First-principles data

With DD-r²SCAN + one-dimensional multiphonon theory with HSE06 coupling, we obtain for W on Hf's site next to interstitial H in HfZrO4 [Pc] (net spin 2 μB at charge -1 and 1 μB at charge -2, in a metastable form at charge -1) (remark: from an extrapolated curve; such values missed their lab check badly, and real capture can be far faster) a direct multiphonon capture cross-section at 300 K (electron capture at charge -1) of 3.2e-16 cm². Calculations on Rh on the Si site (Rh_Si) in β-SiC (3C polytype, charge 0, spin 1/2, about C3v symmetry, nucleus: C with 4 Si at 1.88 to 1.89 Å, 4.78 Å from the atom with the most spin, mean of 3 alike) with hybrid DFT (HSE06) yield an isotropic ¹³C hyperfine coupling a of 18.6 MHz, an axial ¹³C hyperfine coupling b (A∥ = a + 2b) of 1.18 MHz, a net spin on the atom (in its Voronoi cell) of 0.013 electrons, a net s spin on the atom (in its PAW sphere) of 0.003 electrons and a net p spin on the atom (in its PAW sphere) of 0.006 electrons. With r²SCAN+rVV10, we obtain for P21/c Hf0.5Zr0.5O2 with 6.25% of the cations replaced by Sr and 12.5% by Ta (stress-free, one quasi-random Hf13Zr13Ta4Sr2O64 cell) a mean Bader charge of Ta of 3.02 e, a mean Bader charge of Hf of 2.72 e, a mean Bader charge of Zr of 2.68 e, a mean Bader charge of Sr of 1.59 e and a mean Bader charge of O of -1.34 e. Calculations on an interfacial N dangling bond backed by two Ga and one Al, with F added, in Si3N4 on the polar faces of Al0.25Ga0.75N (1.1 Å into the Al0.25Ga0.75N from interface 2, the N face, (000-1), of Al0.25Ga0.75N against Si3N4) with hybrid DFT (HSE06) (remark: one site in one model; the site was built around H, so may be tight; a lower structure may be missing; the passivant doesn't stay bonded at the defect; the defect moves or rebonds away from this site; not checked against measurements) yield a binding energy (positive if bound) relative to a free F atom (charge -1 before and after) of 2.10 eV and a binding energy (positive if bound) relative to a free F atom (Fermi level at the CBM of Al0.25Ga0.75N) of 3.84 eV. With transition-state theory on r²SCAN+rVV10 with PBEsol's prefactor, we obtain for an isolated Ta adatom at the A-type step (square microfacet) of Rh(111) (remark: this method missed its lab check on barriers; the adatom is metastable, as it's lower once it enters or rearranges the surface; the slab's magnetism may be an artefact; the prefactor is assumed, and may be tenfold off) a rate per path of descending the step by exchange (25 °C) of 1.8e+08 s⁻¹, a rate per path of descending the step by exchange (100 °C) of 1.2e+09 s⁻¹, a rate per path of descending the step by exchange (250 °C) of 1e+10 s⁻¹ and a rate per path of descending the step by exchange (400 °C) of 3.5e+10 s⁻¹. With r²SCAN+rVV10, we obtain for Co_5 on the (101) surface of α-cristobalite SiO2 bearing 4.9 Cl atoms per nm² (lowest flat-lying form) (remark: the flat form may be barely stable, or a saddle) a shortest Co-Co distance within the cluster of 2.26 Å, a shortest distance to a surface Cl atom of 2.44 Å, a net Bader charge on the cluster of 0.14 e, a net Hirshfeld spin moment on the cluster of 10.9 μB and an adhesion energy against the free cluster frozen in this shape (positive if bound) of 0.97 eV. With RPBE ΔSCF on r²SCAN+rVV10 geometries, we obtain for a surface N atom (bonded to 5 Ta, and to Si of the adsorbate; 0.5 Å below the adsorbate-free surface's top heavy atom) beside intact adsorbed trisilylamine on bare cubic TaN(100), distorted (coverage 0.65 per nm²) (remark: its lab check passed, but had no case like this; the thin slab distorts; the surface is metastable, as it has a lower form; the slab is probably too thin, so it may be 0.4 eV off; at best metastable, as a reacted form is lower; a bond of the surface opens) a core-level N 1s binding energy (from the Fermi level, calibrated to one measured line) of 398.02 eV and a core-level N 1s binding-energy shift (relative to the substrate's own line) of -0.43 eV. Calculations on the recoil ejection of MoF from the surface of initially bare Mo(100), then modified (added F: 1.3 per nm²) (kick along the outward normal to the group MoF as a whole with ligands that it shared with its neighbours, which has 9 Mo-Mo and 1 F-Mo bonds to the surface and whose Mo lies 1.69 Å below the highest atom, 0.79 nm² cell at 0 K) with r²SCAN molecular dynamics (remark: this method missed its lab check on differences between elements' cohesive energies; the threshold for a recoil of one of its atoms alone could be quite different) yield a threshold recoil energy of 7.72 eV and a ratio of the threshold recoil energy to the frozen-atom removal energy of 1.03. Calculations on Sn on Hf's site next to interstitial O in monoclinic HfO2 [P21/c] (charge +1, spin 1/2, about C1 symmetry) with r²SCAN on HSE06 geometries yield a net spin on all the Hf atoms of -0.02 electrons, a net spin on all the O atoms of 1.02 electrons and a net spin on all the Sn atoms of 0.00 electrons. Calculations on the gas-phase dissociative ionization e⁻ + Te(NH2)(OtBu) → Te(OtBu) + NH2⁺ + 2 e⁻ with B2GP-PLYP-D3(BJ)//ωB97X-D3(BJ) (remark: not checked against measurements) yield a thermochemical threshold energy at 0 K of 13.43 eV. Calculations on an Al vacancy near the interface of pseudomorphic Al0.5Ga0.5N on GaN(0001) (3.5 Å into the Al0.5Ga0.5N from interface 2, the N face, (000-1), of GaN against Al0.5Ga0.5N, at a site bonded to 4 N) with hybrid DFT (HSE06) (remark: one site in one model; this method missed its lab check) yield an isotropic N-14 hyperfine coupling of the atom with the most spin (charge state -2) of 35.9 MHz. With PBEsol on HSE06 geometries, we obtain for a native O interstitial neighboring Hf on the Y site (O_i–Hf_Y) in cubic Y2O3 (charge 0, spin 1/2, on the Y site with 6 O at a mean 2.28 Å, about C1 symmetry) (remark: this charge is never the stable one) a net spin on all the Hf atoms of -0.01 electrons, a net spin on all the O atoms of 1.00 electrons and a net spin on all the Y atoms of 0.01 electrons. With r²SCAN+rVV10, we obtain for the band of the C-C stretch of CH bonded to two C and Ru (mixed with the bend of CH bonded to two C and Ru; the 3rd highest in wavenumber of 3 such; one mode per cell) at the reacting site before the step C5H5* → C5H4* + H* (earlier: Cp is adsorbed alone) on uncovered (0001) face of ruthenium (1.0 nm² cell) a mean length of the stretching bonds of 1.466 Å, a Cartesian force constant between the bond's two atoms (along the bond) of 21.6 eV/Å² and a share of the named motion in the band of 39 %. With hybrid DFT (HSE06), we obtain for interstitial C near the interface of SiO2 on the polar faces of 4H-SiC (model 3) (4.9 Å into the amorphous SiO2 from interface 1, the Si face, (0001), of 4H-SiC against SiO2, bonded to 1 O + 1 Si at charge +2, bonded to 1 O + 2 Si at charge -1) (remark: one site in one model; shallow levels aren't counted; includes a wider rearrangement of the stack; the defect moves or rebonds away from this site; its depth differs with its charge) a stable charge with the Fermi level at the VBM of 4H-SiC of 2 e and a stable charge with the Fermi level at the CBM of 4H-SiC of -1 e. Calculations on an O atom (bonded to 4 In; 3.50 Å from the defect) at an O vacancy (charge 0; the missing O was bonded to 1 In and 2 Ga; nearest metals Ga at 1.1 Å, Ga at 1.7 Å, In at 2.6 Å, In at 3.0 Å and Zn at 3.3 Å) in amorphous 2:1:1 indium-gallium-zinc oxide with DFT (r2SCAN) (remark: such values missed their lab check; a learned potential made the glass; the sign means little, as η is near 1) yield a quadrupole coupling C_Q of ¹⁷O of -2.00 MHz and a field-gradient asymmetry η of 0.95. With DD-PBE0 on HSE06 geometries, we obtain for Ru on the Ga site (Ru_Ga) in GaN (charge +2, spin 1/2, about Cs symmetry) a net spin on all the Ga atoms of 0.07 electrons, a net spin on all the N atoms of 0.30 electrons and a net spin on all the Ru atoms of 0.63 electrons. Calculations on a ferroelectric Pca2_1 Hf0.5Zr0.5O2(001) film sandwiched between Ti-terminated TiN(111) electrodes under short-circuit conditions (8 cation planes thick, ordered alloy, rock-salt TiN strained to fit the film, abrupt single-domain model, polarization counted from cubic fluorite, with 1/2 O removed and 1/2 N added for each outermost cation at its top interface, polarized toward the top interface) with PBEsol on r²SCAN+rVV10 geometries (remark: not checked against measurements; the film became distorted at an interface) yield an out-of-plane electric field in the film (negative if it opposes the polarization) of -2.4 MV/cm. Calculations on SiH2I2* → SiH2I* + I* on Si-terminated IrSi(011) (b < a < c) with 5.1 F nm⁻² preadsorbed (1.57 nm² cell) with harmonic transition-state theory on optB88-vdW//rev-vdW-DF2 (remark: the same calculation in rev-vdW-DF2 missed its lab check on clean surfaces' barriers; any barrier to entering the layer is left out) yield a log10 of the reaction probability per collision from the gas (300 °C, if the layer doesn't block it) of -2.0. With PBEsol ΔSCF on r²SCAN+rVV10 geometries, we obtain for a surface Zn atom (bonded to 3 O, and to O of the adsorbate; 1.3 Å below the adsorbate-free surface's top heavy atom) beside intact adsorbed hexafluoroacetylacetone (enol) on hydroxylated wurtzite ZnO(0001), with 5.6 bridging OH per nm² (coverage 0.92 per nm²) (remark: its lab check passed, but had no case like this; the slab has an unscreened polarization field; the slab's own field lowers the top's lines by roughly 0.2 eV against the substrate's; a bond of the surface opens) a core-level Zn 2p3/2 binding-energy shift (relative to the substrate's own line) of -0.05 eV. Calculations on CdTe [F-43m] (in tension along [221], other stresses relaxed) with DFT-PBEsol yield a true tensile stress (at 1% tensile strain) of 0.45 GPa, a true tensile stress (at 2.5% tensile strain) of 1.12 GPa, a true tensile stress (at 5% tensile strain) of 2.22 GPa, a true tensile stress (at 7.5% tensile strain) of 3.24 GPa, a true tensile stress (at 10% tensile strain) of 4.14 GPa and a true tensile stress (at 12.5% tensile strain) of 4.89 GPa. With LAK on r²SCAN geometries, we obtain for an O atom (bonded to 3 Ga; 3.61 Å from the defect) (the higher in coupling of 2 such) at interstitial H (charge -1; as a hydroxyl; nearest metals Ga at 2.4 Å, Ga at 2.6 Å, Ga at 3.0 Å, Ga at 3.4 Å and Ga at 3.4 Å) in glassy Ga2O3 (remark: such values missed their lab check; a learned potential made the glass; metals trap two of the electrons; includes a lasting rearrangement of the glass) a quadrupole coupling C_Q of ¹⁷O of 5.47 MHz. With DFT (r2SCAN), we obtain for platinum interstitial in amorphous Ni55W45 (relaxed from the largest voids, mean over sites) (remark: a learned potential made the glass) a Bader charge of Pt (at the easiest hop's saddle) of -0.98 e, a Bader volume of Pt (at the easiest hop's saddle) of 17.9 Å³, a magnetic moment of Pt (at the easiest hop's saddle) of 0 μB and a distance from Pt to its nearest atom (at the easiest hop's saddle) of 2.38 Å. Calculations on an Al atom (bonded to 4 O at 1.69 to 1.95 Å; 3.2 Å from the defect's centre; 0.3 Å into the amorphous InGaZn4O7 from the interface) at an O vacancy (charge 0; 1.0 Å into the amorphous InGaZn4O7 from the interface) in a stack of amorphous Al2O3 film on amorphous InGaZn4O7 with PBEsol ΔSCF on HSE06 geometries (remark: atoms' shifts narrowly missed their lab check; one small model of the interface; includes a wider rearrangement of the stack; atoms move off their sites; the frozen core made Al's shifts 12% off in test molecules; includes this model's interface dipole) yield a core-level Al 2p binding-energy shift (relative to the mean line inside the amorphous Al2O3 without the defect) of 0.21 eV, an initial-state part of the Al 2p shift (relative to the mean line inside the amorphous Al2O3 without the defect) of 0.48 eV and a final-state (screening) part of the Al 2p shift (relative to the mean line inside the amorphous Al2O3 without the defect) of -0.27 eV. Calculations on an O atom (in CH2O; bonded to C, and to 2 Ir of the surface) of the adsorbed product of the step OMe* → H2C=O* + H* (earlier: OMe is adsorbed alone) on uncovered (111) face of iridium (coverage 0.98 per nm²) with RPBE ΔSCF on r²SCAN+rVV10 geometries (remark: the product may have lower forms) yield a core-level O 1s binding energy (from the Fermi level, calibrated to one measured line) of 530.60 eV.